Computed values

With HSE06 hybrid DFT, we obtain for BaSn2O3 in Pnn2 a calculated least direct gap of 2.03 eV, a calculated band gap with spin-orbit coupling of 1.24 eV and a calculated least direct gap with spin-orbit coupling of 2.02 eV.
With HSE06 hybrid DFT, we obtain for CsScP2SeS6 in C2 a calculated least direct gap of 2.98 eV and a calculated band gap with spin-orbit coupling of 2.97 eV.
With HSE06 hybrid DFT, we obtain for Y3AsO6 in Cmc2_1 a calculated least direct gap of 4.31 eV and a calculated band gap with spin-orbit coupling of 4.11 eV.
With GW (G₀W₀@r2SCAN), we obtain for Pb3Zr2TiO9 in Cm a calculated least direct gap of 4.38 eV, a quasiparticle weight at valence top of 0.77, a quasiparticle weight at conduction bottom of 0.83, a calculated band gap with spin-orbit coupling of 3.91 eV and a calculated least direct gap with spin-orbit coupling of 4.18 eV.
With HSE06 hybrid DFT, we obtain for Ba6O5Se in C2/m a calculated least direct gap of 3.30 eV and a calculated band gap with spin-orbit coupling of 3.20 eV.
With HSE06 hybrid DFT, we obtain for C16H18 in P2_1/c a calculated least direct gap of 5.10 eV and a calculated band gap with spin-orbit coupling of 5.10 eV.
With HSE06 hybrid DFT, we obtain for CoVO4 in Cmcm a calculated least direct gap of 3.27 eV and a calculated band gap with spin-orbit coupling of 3.11 eV.
With HSE06 hybrid DFT, we obtain for AuO in P21/c a calculated least direct gap of 1.34 eV, a calculated band gap with spin-orbit coupling of 0.94 eV and a calculated least direct gap with spin-orbit coupling of 1.28 eV.
Calculations on Mn2F7 in C2/c with HSE06 hybrid DFT yield a calculated least direct gap of 0.57 eV.
With HSE06 hybrid DFT, we obtain for Sn3Se2S2 in C2/m a calculated least direct gap of 1.35 eV, a calculated band gap with spin-orbit coupling of 0.93 eV and a calculated least direct gap with spin-orbit coupling of 1.33 eV.
With r2SCAN meta-GGA, we obtain for barium cadmium niobate in P-3m1 a calculated least direct gap of 3.61 eV.
Calculations on C18H24N2O4Pd in P-1 with HSE06 hybrid DFT yield a calculated least direct gap of 4.25 eV and a calculated band gap with spin-orbit coupling of 4.16 eV.